LAK run on SrBiS2F, isolated sheet finished: hole effective mass (harmonic mean over directions) = 0.138 mₑ
optB88-vdW run on rhombohedral double perovskite Ba2BiTaO6, under uniaxial strain of -1% in the [0001] direction (remark: doubtful) finished: hole effective mass (harmonic mean over directions) = 0.440 mₑ
AM05 run on YTaO4 [C2/m, monoclinic] (remark: doubtful) finished: hole effective mass (harmonic mean over directions) = 7.779 mₑ
PBEsol run on BaCdSn2O6 [R3, rhombohedral] (remark: doubtful) finished: hole effective mass (harmonic mean over directions) = 2.211 mₑ